Computed values

PBEsol gives TaNbSbO7F [No. 38] a hole conductivity effective mass (directional harmonic mean) of 2.183 m_0. r²SCAN+SOC gives FrAgSnCl6 [P312] (remark: doubtful) a hole conductivity effective mass (directional harmonic mean) of 7.315 m_0. r²SCAN-L gives half-Heusler TiIrAs [F-43m] a hole conductivity effective mass (directional harmonic mean) of 0.403 m_0. PBEsol predicts that YLuF6 [No. 225] (remark: doubtful) has a hole conductivity effective mass (directional harmonic mean) of 4.298 m_0. PBEsol gives BaSrLaTaO6 [No. 8] (remark: doubtful) a hole conductivity effective mass (directional harmonic mean) of 3.202 m_0. PBEsol gives K2MnHgCl6 [P-1] (remark: not the ground state; doubtful: the gap is so narrow that the bands may be inverted) a hole conductivity effective mass (directional harmonic mean) of 0.690 m_0. rev-vdW-DF2 predicts that HfZr4PtS12 [No. 12] has a hole conductivity effective mass (directional harmonic mean) of 0.880 m_0 and a mixing energy relative to Zr2PtS6 and HfZr2S6 in the P-31m structure of 4.836 meV atom⁻¹. r2SCAN predicts that K2SrZn2Se3S [No. 8] has a hole conductivity effective mass (directional harmonic mean) of 0.790 m_0. MS1 gives Cs2Na4CuAgO4 [Cmmm] (remark: doubtful) a hole conductivity effective mass (directional harmonic mean) of 3.036 m_0. EV93 predicts that Sr2AlBiO6 [No. 87] (remark: doubtful) has a hole conductivity effective mass (directional harmonic mean) of 1.306 m_0. r²SCAN+rVV10 predicts that a two-dimensional crystal of α-SnSe (layer number N = 1) has a hole conductivity effective mass (directional harmonic mean) of 0.190 m_0. PBEsol+D3(BJ) predicts that InGa3Al8As12 [No. 8] has a hole conductivity effective mass (directional harmonic mean) of 0.191 m_0. rVV10 gives Nb3SBr7 [No. 156] a hole conductivity effective mass (directional harmonic mean) of 3.598 m_0. PBEsol predicts that Li4SSe [P4/mmm] has a hole conductivity effective mass (directional harmonic mean) of 0.666 m_0, a Hill-averaged shear modulus GH of 29.40 GPa, a Young's modulus (Voigt–Reuss–Hill average) of 70.42 GPa, an elastic modulus C11 of 78.68 GPa and an elastic modulus C12 of 17.24 GPa. optB88-vdW gives KN3 [No. 166] a hole conductivity effective mass (directional harmonic mean) of 2.101 m_0, an elastic modulus C11 of 21.98 GPa, an elastic modulus C12 of 13.66 GPa, an elastic modulus C13 of 20.94 GPa and an elastic modulus C33 of 62.30 GPa. AM05 gives Cu3VSe3S [No. 160] a hole conductivity effective mass (directional harmonic mean) of 0.562 m_0 and a mixing energy relative to Cu3VSe4 and Cu3VS4 in the P-43m structure of -1.9 meV atom⁻¹.